Compound	Symmetry	Functional	Energy separation ΔE to the next valence band [eV]
PdSO4	P42/m	DFT (r2SCAN)	0.00
MgNb2O6	P21/c	DFT (r2SCAN)	0.00
Li4AlNbO6	C2	DFT (r2SCAN)	0.02
Re3Se4Br	P21/c	DFT (r2SCAN)	0.00
SrLaCuSe3	P21/m	r²SCAN+rVV10	0.12
ordered Sn0.5Ge0.5O2	Cmmm	DFT (r2SCAN)	0.62
K2GaAlTe4	I-4	r²SCAN+rVV10	0.74
Ca5Po4Se	Immm	r²SCAN+rVV10	0.10
Cs2LiAu3F12	R-3	DFT (r2SCAN)	0.00
HoTm5N6	C2/m	DFT (r2SCAN)	0.00
ZnVAsO6	P-31c	DFT (r2SCAN)	0.08
RbLi2ScCl6	R-3	r²SCAN+rVV10	0.00